CH₂C(CH₂)CHO* → CH₂C(CH₂)CO* + H* on Ru(101̄1) by rev-vdW-DF2 → C-H distance in the transition state (breaking bond) 1.56 Å, magnitude of the transition state's imaginary frequency (rigid slab) 795 cm-1, net Bader charge on the adsorbate in the transition state -0.93 e, zero-point correction to the forward barrier -0.09 eV